Computed values

DFT-PBEsol run on Zr2SnSe5Te (space group Cm) (remark: doubtful: it includes the strain energy of another functional's geometry) finished: formation energy from the elements = -0.92 eV atom⁻¹
DFT-r2SCAN run on In2Al3N4Sb (space group R3m) finished: formation energy from the elements = -0.43 eV atom⁻¹
DFT-PBEsol run on ordered In0.6Ga0.4P0.8As0.2 (space group Imm2) finished: formation energy from the elements = -0.25 eV atom⁻¹
WC run on Mg2BaS3 (space group Immm) (remark: doubtful: it includes the strain energy of another functional's geometry) finished: formation energy from the elements = -1.69 eV atom⁻¹
vdW-DF3-opt1 run on ordered Mg0.4Cd0.6Se0.2Te0.8 (space group R3m) (remark: doubtful: it includes the strain energy of another functional's geometry) finished: formation energy from the elements = -0.61 eV atom⁻¹
rSCAN run on CuZr2Mg (space group P4mm) (remark: doubtful: it includes the strain energy of another functional's geometry) finished: formation energy from the elements = -0.08 eV atom⁻¹
DFT-r2SCAN run on PtTi4 (space group R-3m) finished: formation energy from the elements = -0.49 eV atom⁻¹
PET-MAD-S 1.6 (machine-learned potential) run on TiCu2BaS3Se (space group P1) finished: formation energy from the elements = -1.29 eV atom⁻¹
DFT-PBEsol run on InRuLi2 (space group F-43m) finished: formation energy from the elements = 0.01 eV atom⁻¹
DFT-HSE06 run on SnTaHf2 (space group Cmcm) finished: formation energy from the elements = -0.23 eV atom⁻¹
PET-OMat-S+D3(BJ) (machine-learned potential) run on ordered In0.5Al0.5P0.25As0.75 (space group Cm) finished: formation energy from the elements = -0.27 eV atom⁻¹
MACE-MPA-0+D3(BJ) (machine-learned potential) run on Na2H6PtO6 (space group P-3) finished: formation energy from the elements = -1.31 eV atom⁻¹
DFT-PBEsol run on Al3CuW4 (space group P3m1) finished: formation energy from the elements = 0.19 eV atom⁻¹
rev-vdW-DF2 run on Sn3As4 (space group P-43m) finished: formation energy from the elements = -0.03 eV atom⁻¹
DFT (LDA) run on MgCu2GeSe4 (space group I-4) finished: formation energy from the elements = -0.47 eV atom⁻¹
optB88-vdW run on HfYSb (space group P4/nmm) finished: formation energy from the elements = -0.74 eV atom⁻¹
rMS-RPBEl run on TiMoZn4 (space group F-43m) finished: formation energy from the elements = -0.12 eV atom⁻¹
SCAN+rVV10 run on Al5As2P3 (space group R3m) finished: formation energy from the elements = -0.67 eV atom⁻¹
DFT-HSE06 run on HgNa2SiS3Se (space group Cm) finished: formation energy from the elements = -0.84 eV atom⁻¹
DFT (LDA) run on ordered GaTa0.5Nb0.5O4 (space group Cm) (remark: doubtful: it includes the strain energy of another functional's geometry) finished: formation energy from the elements = -2.79 eV atom⁻¹
optB88-vdW run on ordered BaHf0.5Zr0.5Au2Ga2 (space group Imm2) (remark: doubtful: it includes the strain energy of another functional's geometry) finished: formation energy from the elements = -0.63 eV atom⁻¹
DFT (LDA) run on Ba2SrIn2 (space group P-3m1) finished: formation energy from the elements = -0.36 eV atom⁻¹
r2SCAN+SOC run on CsTlSnCl5Br (space group Imm2) finished: formation energy from the elements = -1.46 eV atom⁻¹
DFT-PBEsol run on Al5Ge (space group Cmmm) finished: formation energy from the elements = 0.04 eV atom⁻¹
AM05 run on TaNa2RbSe4 (space group I-42m) finished: formation energy from the elements = -1.06 eV atom⁻¹
DFT-PBEsol run on RhAg3 (space group P6_3/mmc) finished: formation energy from the elements = 0.24 eV atom⁻¹
PET-OMAD-S+D3(BJ) (machine-learned potential) run on PtHfS4 (space group P-3m1) finished: formation energy from the elements = -1.12 eV atom⁻¹
SG4 run on ordered Hf2Ge0.5Si0.5 (space group I422) finished: formation energy from the elements = -0.81 eV atom⁻¹
mBEEF run on RuScCa2O6 (space group Fm-3m) (remark: not the ground state) finished: formation energy from the elements = -2.66 eV atom⁻¹
AM05 run on Ga2CuRu (space group P4/mmm) finished: formation energy from the elements = -0.22 eV atom⁻¹
DFT-HSE06 run on LaAuSn (space group F-43m) (remark: doubtful: it includes the strain energy of another functional's geometry) finished: formation energy from the elements = -0.96 eV atom⁻¹
rSCAN run on Ba2Sr2Pd (space group P4/mmm) (remark: doubtful: it includes the strain energy of another functional's geometry) finished: formation energy from the elements = -0.26 eV atom⁻¹